Computed values

Calculations on orthorhombic ordered Nb0.5Ta0.5Si [Pmm2, No. 25] (uniaxial [001] strain of -3%) with DFT-LDA yield a calculated energy band gap of 0.00 eV.